When rhombohedral Bi2Te3 (R-3m) is calculated with r2SCAN+U+rVV10, the ΔEf is -0.3 eV/atom. In the lab, it shows a formation enthalpy of -77.4 kJ/mol (298 K).
When MnAs2O6 (#162) is calculated with r2SCAN+rVV10, the calculated density is 5.38 g/cm³, the energy relative to competing phases is -35 meV per atom and the cohesive energy (E_coh) is 4.56 eV/atom.
When SrSb2 (#12) is calculated with r2SCAN+rVV10, the ΔEf is -0.7 eV/atom.
We ran r²SCAN on Nd3WO6(BO3) (#173) (remark: 4f levels left out) and found that its calculated minimum vertical gap between the valence and conduction bands is 3.83 eV.
When Cs2AgNbS4 (#70) is calculated with r²SCAN, the calculated density is 3.72 g/cm³, the energy relative to competing phases is -47 meV per atom and the cohesive energy (E_coh) is 4.06 eV/atom.
We ran r2SCAN+rVV10 on Ba4OF6 (#137) and found that its ΔEf is -3.9 eV/atom.
We ran r²SCAN on SmCdGa (#189) and found that its calculated density is 8.04 g/cm³, its energy relative to competing phases is -14 meV per atom and its N(EF) is 0.12 per eV per atom.
When Mn12Ge5 (I4/m) is calculated with r²SCAN, the ΔEf is -0.1 eV/atom.